Computed values

Formula & Symmetry & Case & Functional & Remark & Maximum site-projected spin moment [Bohr magnetons] \\
\hline
monoclinic CoCu4S7Si2 & C2 & - & DFT-LDA & not the ground state & 1.942 \\
KCrSeTe & R3m & - & DFT-LDA & - & 3.502 \\
orthorhombic copper(II) molybdate & Cmcm & (110) face, 9.6 Å film & DFT (PBEsol) & doubtful: differences from other cells or methods may come from unequal k-meshes, smearings or other settings & 0.325 \\
tetragonal Br2Cl4Rb2V & I4/mmm & - & HSE06 hybrid DFT & - & 1.053 \\